1. cubic AlAs (space group F-43m), perfect dislocation of pure screw character, Burgers vector 1/2⟨110⟩, line along ⟨110⟩, core structure: glide set, reconstructed with a double period, dipole array with cores 20 Å apart: r2SCAN (remark: not checked against measurements) minimum bond angle in the dislocation core 91 degrees, maximum bond angle at the dislocation core 127 degrees, minimum relative change in atomic Voronoi volume at the dislocation core, relative to bulk -3.9 %, maximum change in atomic Voronoi volume relative to bulk at the dislocation core 7.7 %
2. isolated Ti atom on bare Ge(100) with tilted surface dimers in p(2×2) order, any adsorbate–surface reaction included: PBEsol (remark: the same calculation in r2SCAN+rVV10 missed its lab check; an atom lies within the surface; it reacts with the surface, and a lower structure may well be missing) adatom adsorption energy vs. free atom, sign chosen so that positive means bound 6.17 eV
3. clean Cu(111), band of the antisymmetric N-C stretch of CH3 bonded to N (mixed with the rock of CH3 bonded to N; the lower in wavenumber of 2 such; one mode per cell) at the reacting site after the step SiMe3(NMe2) → SiMe3* + NMe2*, cell area 0.9 nm²: rev-vdW-DF2 (remark: such values missed their lab check in r2SCAN+rVV10; the product may have lower forms) harmonic frequency ω 1007 cm⁻¹
4. SiH3N(CH3)2(ads) on Ti5Si3(0001) with Si/Ti termination: rev-vdW-DF2 (remark: this method missed its lab check on binding energies; the program warned about an electronic state) G_ads (harmonic), 10 Pa, 200 °C -1.57 eV, G_ads (harmonic), 10 Pa, 300 °C -1.27 eV, G_ads (harmonic), 10 Pa, 400 °C -0.97 eV